DFT results

formula & space group & case & functional & remark & result \\
\hline
LiSeBr4 & P-1 & - & r2SCAN+rVV10 shifted to the HSE06 gap & - & 589 nm refractive index 2.12 \\
WNi3Pt4 & I4/mmm & - & r2SCAN meta-GGA & - & principal EFG component V_zz at the Pt site 7.19 ×10²¹ V/m²; quadrupole asymmetry parameter for platinum 0.20 \\
ZrSe3(001) covered by Pd3S(001) & - & - & r2SCAN+rVV10 & - & interface dipole 0.30 eV \\
ordered Ge0.25Si0.75 & P-4m2 & - & r2SCAN meta-GGA & signs depend on the cell's orientation & optical-phonon contribution to the Pockels tensor element r13 0.02 pm/V; optical-phonon contribution to the Pockels tensor element r51 0.03 pm/V \\
Eu3Pt2 & R-3 & - & r2SCAN meta-GGA & - & principal EFG component V_zz at the Pt site -13.8 ×10²¹ V/m²; quadrupole asymmetry parameter for platinum 0.49 \\
HgCdTe2 & P3m1 & - & r2SCAN+rVV10 & - & principal EFG component V_zz at the Hg site -0.31 ×10²¹ V/m²; quadrupole asymmetry parameter for mercury 0.00; magnitude of e²qQ/h at the Hg site 2.92 MHz; maximum mercury nuclear quadrupole resonance (NQR) frequency 1.46 MHz \\
clinoenstatite-type magnesium metagermanate & - & Fe incorporated on the Mg sublattice (FeMg), 4e (0, 0.09, 0.25) & r2SCAN with HSE06 band edges & - & (+/2+) CTL above the VBM 0.03 eV; (+/2+) CTL below the CBM 4.56 eV \\
ordered In0.25Ga0.75N & Cm & - & r2SCAN meta-GGA & signs depend on the cell's orientation & SHG tensor component d33 -1.16 pm/V; SHG tensor component d13 -0.06 pm/V \\
Cs4Os2OCl10 & Pbca & - & r2SCAN+rVV10 shifted to the HSE06 gap & - & photovoltaic efficiency limit of a 0.5 μm film from direct optical transitions 14.9 % \\
In0.25Al0.4375Ga0.3125N/InxAl1−xN (x = 0.25) heterojunction, (0001) orientation, at the in-plane lattice constant of GaN & - & - & HSE06+SOC & the electron barrier from the first layer into the second missed its lab check & conduction band lineup (second layer measured from the first layer) 0.285 eV \\
K4Er3ScO8 & R-3m & N incorporated on the O sublattice (NO), Wyckoff position 18h (0.16, 0.84, 0.56), at the chemical potential limit most favourable to the defect & r2SCAN with HSE06 band edges & further charges may be stable & defect formation energy of the +2 charge state for E_F at the valence band edge 0.50 eV \\
K3SrAc2O6 & C2/m & - & HSE06 hybrid DFT & - & highest O on-site moment magnitude within atom-centered spheres 0.39 Bohr magnetons \\
CaCoZnP & P4/nmm & - & r2SCAN meta-GGA & - & Curie temperature 117 K; spin-wave stiffness 576 meV Å²; exchange stiffness A 1.5 pJ/m \\
tetragonal PdO & P42/mmc & - & HSE06+SOC & - & relaxation-time-normalized electrical conductivity of the undoped crystal at 600 K 0.0014 ×10¹⁸ per Ω m s; relaxation-time-normalized electrical conductivity of the undoped crystal at 900 K 0.041 ×10¹⁸ per Ω m s \\
BaSn2O2(OH)2 & P2_1/m & H-site vacancy (VH), 2e (0.7, 0.25, 0.78) & HSE06 hybrid DFT & further charges may be stable & (-/+) CTL above the VBM 0.72 eV; (-/+) CTL below the CBM 1.93 eV \\
Ti6Co5Pt & Immm & - & r2SCAN meta-GGA & - & principal EFG component V_zz at the Pt site -3.08 ×10²¹ V/m²; quadrupole asymmetry parameter for platinum 0.43 \\
BaSm2ZnO5 & Pnma & - & r2SCAN0 & - & enthalpy of formation -3.13 eV/atom \\
BAs(111)B on a BeS(111)A substrate, coincidence cell 4 & - & - & r2SCAN+rVV10 & not checked against measurements & conduction band lineup (film measured from the substrate) -0.51 eV \\
Rb3Na2GaF9 & P-3m1 & - & HSE06 hybrid DFT & - & highest F on-site moment magnitude within atom-centered spheres 0.34 Bohr magnetons \\
Cu4Mo5O17 & P-1 & electron transport & r2SCAN+SOC & The undoped crystal's own electrons and holes change the coefficient by 10 μV/K or more up to 10¹⁸ per cm³ at 600 K and up to 10¹⁹ at 900 K, and the second set's often at heavier doping and lower temperature too. Those values hang on the gap, and on giving electrons and holes the same relaxation time. r2SCAN usually makes a gap too narrow. HSE06 gives these bands a gap of 1.65 eV; The electrons are so heavy that they may hop rather than move in bands, which the calculation assumes & max. power factor/τ (T = 300 K) 4.5 ×10¹⁰ W/(m K² s); max. power factor/τ (T = 600 K) 5.4 ×10¹⁰ W/(m K² s); max. power factor/τ (T = 900 K) 6.2 ×10¹⁰ W/(m K² s) \\
Ca3PaN4 & P2/c & - & HSE06 hybrid DFT & - & computed band gap E_g 0.53 eV \\
rubidium sesquioxide (Rb4(O2)3) & Fdd2 & - & r2SCAN meta-GGA & - & μ_0M 0.12 T; DOS spin polarization at E_F -100 % \\
Ba3Ru2O9 & R-3c & - & HSE06 hybrid DFT & - & computed E_g^dir 1.11 eV \\
a-Sc0.7Ge0.3O1.65/GaN & - & - & r2SCAN with hybrid band edges & a learned potential made the glass; this method missed its lab check & valence band offset (VBO, barrier for holes) 1.031 eV \\